Formula	System	Functional	Remark	Result
bare ruthenium(0001)	reaction [C6H17N2Si]* + Hf(NEtMe)4 → NEtMe* + [C6H17N2Si]Hf(NEtMe)3* (Hf(NEtMe)4 = tetrakis(ethylmethylamido)hafnium) at a full inhibitor layer of bis(dimethylamino)dimethylsilane (bound by SiMe2(NMe2)2 → SiC6H17N2* + ½ H2; 1.9 per nm²), supercell area of 1.57 nm²	optB88-vdW//r2SCAN+rVV10	not checked against measurements; from a constrained structure, not a true saddle	transition-state energy (relative to the separated reactants) 2.22 eV; activation barrier (from the adsorbed state) 3.28 eV
bare copper(111)	reaction HfCp(NMe2)3 → C11H22HfN3* + H* (by C-H scission; HfCp(NMe2)3 = (cyclopentadienyl)tris(dimethylamido)hafnium) at a full inhibitor layer of butylphosphonic acid (bound by BuPO3H2 → PC4H10O3* + ½ H2; 5.4 per nm²), less one molecule per cell,, supercell area of 1.48 nm²	rev-vdW-DF2//r2SCAN+rVV10	not checked against measurements; a surface atom is drawn up, over an unknown barrier; from a constrained structure, not a true saddle; the inhibitors move aside, over an unknown barrier; the reference layer relaxed to a lower form	transition-state energy (relative to the separated reactants) 2.48 eV; activation barrier (from the adsorbed state) 2.97 eV; shift of the transition-state energy by the inhibitor (inhibited less uninhibited surface, each at its best site) 2.82 eV
hydroxylated m-ZrO$_2$($\bar{1}$11), bridging OH coverage 4.5 nm⁻²	reaction MoCl5 → MoCl4* + Cl* at a full inhibitor layer of bis(dimethylamino)dimethylsilane (bound by SiMe2(NMe2)2 + H* → SiC4H12N* + C2H7N; 2.3 per nm²), supercell area of 1.33 nm²	rev-vdW-DF2//r2SCAN+rVV10	not checked against measurements; from a constrained structure, not a true saddle; the reference layer relaxed to a lower form	transition-state energy (relative to the separated reactants) 3.49 eV; activation barrier (from the adsorbed state) 3.88 eV; shift of the transition-state energy by the inhibitor (inhibited less uninhibited surface, each at its best site) 5.97 eV
bare C54-TiSi$_2$(001) slab	reaction HfCpCl3 → HfCl3* + C5H5* (HfCpCl3 = trichloro(cyclopentadienyl)hafnium), supercell area of 1.57 nm²	rev-vdW-DF2//r2SCAN+rVV10	r2SCAN+rVV10 missed its lab check on barriers; a higher saddle may lie on the way; other bonds change too; the slab has a lower form	transition-state energy (relative to the separated reactants) -2.39 eV
amorphous Al$_2$O$_3$ with 7.2 OH/nm²	reaction [C6H4N3]* + MoCl5 → Cl* + [C6H4N3]MoCl4 at a full inhibitor layer of benzotriazole (bound by benzotriazole + OH* → C6H4N3* + H2O; 3.6 per nm²), supercell area of 1.11 nm²	HSE06-D3(BJ)//r2SCAN+rVV10	not checked against measurements; from a constrained structure, not a true saddle; one patch of a glass that a learned potential made; the slab has a lower form	transition-state energy (relative to the separated reactants) 1.73 eV; activation barrier (from the adsorbed state) 2.44 eV
model SiOCH: methylated a-SiO$_2$, 2.8 Si-CH$_3$ nm⁻², 1.4 OH nm⁻²	reaction O-H* + RuCpEt(CO)2 → O-RuEt(CO)2* + CpH (RuCpEt(CO)2 = dicarbonyl(cyclopentadienyl)(ethyl)ruthenium) at a full inhibitor layer of bis(dimethylamino)dimethylsilane (bound by SiMe2(NMe2)2 + H* → SiC4H12N* + C2H7N; 0.7 per nm²), supercell area of 1.45 nm²	optB88-vdW//r2SCAN+rVV10	not checked against measurements; one patch of a glass that a learned potential made; the slab may have a lower form	transition-state energy (relative to the separated reactants) 0.81 eV; activation barrier (from the adsorbed state) 1.69 eV; shift of the transition-state energy by the inhibitor (inhibited less uninhibited surface, each at its best site) 0.54 eV; reaction energy (from the separated reactants to the adsorbed products) 0.49 eV; reaction energy (from the separated reactants to the separated products) 1.39 eV
Si$_{36}$O$_{75}$H$_6$ model of amorphous SiO$_2$ with a 1:6 OH-to-Si ratio	reaction Si-OH + H2 → Si-H + H2O of one molecule with one Si-OH bond, one site selected for low TS energy, d(Si–O) = 1.62 Å, ∠Si–O–H = 118°, attacked Si with 4 O neighbors, leaving O with 1 H and 1 Si	rev-vdW-DF2 on r2SCAN+rVV10 geometries	barely checked against measurements; the glass is a bond-switching model; probably about 0.2 eV too low, to judge by coupled cluster on molecules	transition-state energy (relative to the free gas and the empty glass) 2.10 eV; activation barrier (from the molecule's lowest state beside the bond) 2.04 eV
β-Si$_3$N$_4$(0001) with 6.0 OH/nm² and 6.0 NH/nm²	reaction O-H* + Hf(NMe2)4 → O-Hf(NMe2)3* + HNMe2 (Hf(NMe2)4 = tetrakis(dimethylamido)hafnium) at a full inhibitor layer of (dimethylamino)trimethylsilane (bound by SiMe3(NMe2) + H* → SiC3H9* + C2H7N; 2.0 per nm²), supercell area of 1.50 nm²	HSE06-D3(BJ)//r2SCAN+rVV10	not checked against measurements; from a constrained structure, not a true saddle; the slab has a lower form	transition-state energy (relative to the separated reactants) 0.75 eV; activation barrier (from the adsorbed state) 1.34 eV; shift of the transition-state energy by the inhibitor (inhibited less uninhibited surface, each at its best site) 1.75 eV
amorphous TiO$_2$ with 4.1 OH/nm²	reaction O-H* + MoO2Cl2 → O-MoO2Cl* + HCl at a full inhibitor layer of butylphosphonic acid (bound by BuPO3H2 + OH* → PC4H10O3* + H2O; 3.4 per nm²), less one molecule per cell,, supercell area of 1.46 nm²	HSE06-D3(BJ)//r2SCAN+rVV10	not checked against measurements; a lower path may exist; an unconfirmed saddle; one patch of a glass that a learned potential made; the reference layer relaxed to a lower form	transition-state energy (relative to the separated reactants) 0.37 eV; activation barrier (from the adsorbed state) 1.31 eV; shift of the transition-state energy by the inhibitor (inhibited less uninhibited surface, each at its best site) 1.44 eV
amorphous Nb2O5	reaction Nb-O + H2O → Nb-OH + H-O of one molecule with one Nb-O bond, at one 1.86 Å bond picked for a low transition state and for a low product, with the attacked Nb bonded to 5 O, and the leaving O to 2 Nb at an angle of 110° to the bond	PBE0-D3(BJ) on r2SCAN+rVV10 geometries	barely checked against measurements; a learned potential made the glass; other bonds change too; probably about 0.2 eV too low, to judge by coupled cluster on molecules; the search is unsure in glasses with a metal; the attacked bond doesn't fully break; counted from a lower form of the glass	transition-state energy (relative to the free gas and the empty glass) -0.23 eV
bare Mo(110)	reaction MoCl5 → MoCl4* + Cl* at a full inhibitor layer of pyrrole (bound by pyrrole → C4H4N* + ½ H2; 4.6 per nm²), 1.54 nm² cell	rev-vdW-DF2//r2SCAN+rVV10	not checked against measurements; the inhibitors move aside, over an unknown barrier; the top may be a constrained point on the way into the layer	transition-state energy (relative to the separated reactants) -0.40 eV
H-free a-SiO_xC_y with 9 at.% C (cell composition Si$_{42}$C$_{10}$O$_{64}$)	reaction Si-O + H2 → Si-H + H-O of one molecule with one Si-O bond, scission of a representative 1.61 Å bond, with 4 O around the attacked silicon and 2 Si subtending 129° at the leaving oxygen	r2SCAN on r2SCAN+rVV10 geometries	barely checked against measurements; the glass is a bond-switching model; probably about 0.2 eV too low, to judge by coupled cluster on molecules; the attacked bond doesn't fully break	transition-state energy (relative to the free gas and the empty glass) 2.70 eV; activation barrier (from the molecule's lowest state beside the bond) 2.30 eV